When the step in which adsorbed CH$_3$CCHCCH and adsorbed O react to give adsorbed CH$_2$CCHCCH and adsorbed OH on Mo(321) is calculated with RPBE//rev-vdW-DF2, the activation energy relative to the separately adsorbed reactants is 1.75 eV.
We ran optB88-vdW//rev-vdW-DF2 on H abstraction from CH$_3$OH* by Me-amd* yielding CH$_3$O* and HMe-amd* on the (10$\bar{1}$1) surface of ruthenium (HMe-amd: N,N'-dimethylacetamidine, Me-amd: N,N'-dimethylacetamidinate) (remark: the same calculation in rev-vdW-DF2 missed its lab check) and found that its activation energy relative to the separately adsorbed reactants is 0.36 eV.
When the reaction RhCl2* + H* → RhCl* + HCl* on Rh(111) is calculated with RPBE//rev-vdW-DF2 (remark: only an estimate, as no saddle converged; the top lies below the separated reactants or products), the activation energy relative to the separately adsorbed reactants is 1.35 eV.
We ran r2SCAN+rVV10//rev-vdW-DF2 on the reaction cyclo[C(CHCH3)CHCHCHCH]* + O* → cyclo[C(CHCH2)CHCHCHCH]* + OH* on Ir(211) (remark: the same calculation in rev-vdW-DF2 missed its lab check) and found that its activation energy relative to the separately adsorbed reactants is 1.42 eV.